LuYMgHg (F-43m)
functional: r²SCAN
elastic shear modulus: 29 GPa
Young's modulus: 75 GPa

AuIn2SnP3 (P3m1)
functional: r2SCAN+rVV10
elastic shear modulus: 19 GPa
Young's modulus: 52 GPa

NbPS (Immm)
functional: r²SCAN
elastic shear modulus: 84.2 GPa
Young's modulus: 213 GPa

ZrAsTe (Immm)
functional: r²SCAN
elastic shear modulus: 52 GPa

BeB<sub>2</sub>O<sub>4</sub> (Cc), spin-restricted
functional: r²SCAN
elastic shear modulus: 170 GPa
Young's modulus: 412 GPa

Gd<sub>2</sub>MgGe<sub>2</sub> (P4/mbm)
functional: r²SCAN
elastic shear modulus: 57 GPa
Young's modulus: 137 GPa

VTcOsGe (F-43m)
functional: r²SCAN
elastic shear modulus: 121 GPa
Young's modulus: 318 GPa

La<sub>2</sub>TaN<sub>2</sub> (P4/nmm)
functional: r²SCAN
elastic shear modulus: 49 GPa
Young's modulus: 131 GPa

W11B4P4 (P-4m2)
functional: r²SCAN
elastic shear modulus: 141 GPa
Young's modulus: 366 GPa

gahnite (zinc aluminate)
functional: r²SCAN
elastic shear modulus: 110 GPa
Young's modulus: 281 GPa
experiment: shear modulus 95.1 GPa (gahnite, Voigt-Reuss-Hill average, Brillouin scattering), Young's modulus 242 GPa (spinel, ceramic, fully dense)

KF3 (I4/mcm)
functional: r2SCAN+rVV10
elastic shear modulus: 11 GPa
Young's modulus: 29 GPa

LuScNi2 (Pmmn)
functional: r²SCAN
elastic shear modulus: 30 GPa
Young's modulus: 83 GPa

NaZn<sub>4</sub>Sb<sub>3</sub> (R-3m)
functional: r2SCAN+rVV10
elastic shear modulus: 16 GPa
Young's modulus: 41 GPa

LaYIr<sub>4</sub> (F-43m)
functional: r²SCAN
elastic shear modulus: 76 GPa
Young's modulus: 203 GPa

CeReFeB6 (Pmmm)
functional: r²SCAN
elastic shear modulus: 182 GPa
Young's modulus: 437 GPa

WRu<sub>2</sub>B (C2/m)
functional: r²SCAN
elastic shear modulus: 157 GPa
Young's modulus: 408 GPa

CmF<sub>3</sub> (P6<sub>3</sub>/mmc)
functional: r²SCAN
elastic shear modulus: 25 GPa
Young's modulus: 70 GPa

LiCaN (Pnma)
functional: r²SCAN
elastic shear modulus: 43.3 GPa
Young's modulus: 109 GPa

BaLu<sub>3</sub>ZrN<sub>5</sub> (P2<sub>1</sub>/m)
functional: r²SCAN
elastic shear modulus: 105 GPa
Young's modulus: 258 GPa

ScZr<sub>6</sub>In (P-6m2)
functional: r²SCAN
elastic shear modulus: 44 GPa
Young's modulus: 114 GPa

HfGa<sub>2</sub> (I4<sub>1</sub>/amd)
functional: PBE
elastic shear modulus: 63 GPa
Young's modulus: 157 GPa

Lu<sub>3</sub>RhPd<sub>2</sub>Sn<sub>3</sub> (P-62m)
functional: r²SCAN
elastic shear modulus: 45 GPa
Young's modulus: 120 GPa

Ba2Zn2Pt2F3 (P4/nmm)
functional: r²SCAN
elastic shear modulus: 26 GPa
Young's modulus: 69 GPa

NaCaAu2Si2 (P-6m2), no spin
functional: r²SCAN
elastic shear modulus: 43 GPa
Young's modulus: 110 GPa

EuMoCN (R3m)
functional: PBE
elastic shear modulus: 113 GPa
Young's modulus: 282 GPa

Ti<sub>2</sub>PbCBi<sub>2</sub> (P6<sub>3</sub>/mmc)
functional: r²SCAN
elastic shear modulus: 20 GPa
Young's modulus: 55 GPa

Y<sub>2</sub>ScB<sub>5</sub> (Cmcm)
functional: PBE
elastic shear modulus: 132 GPa
Young's modulus: 305 GPa

Co<sub>4</sub>Cr<sub>16</sub>O<sub>39</sub> (Pmm2)
functional: r2SCAN+U
elastic shear modulus: 110 GPa
Young's modulus: 285 GPa

EuMg<sub>2</sub>Pd (Cmcm)
functional: PBE
elastic shear modulus: 21 GPa
Young's modulus: 55 GPa

LuTaO4 (P2/c)
functional: r²SCAN
elastic shear modulus: 42 GPa
Young's modulus: 116 GPa

Bi2Ir (Pbcn)
functional: r²SCAN
elastic shear modulus: 34 GPa
Young's modulus: 92 GPa

Mo<sub>5</sub>As<sub>4</sub> (I4/m)
functional: PBE
elastic shear modulus: 84 GPa
Young's modulus: 212 GPa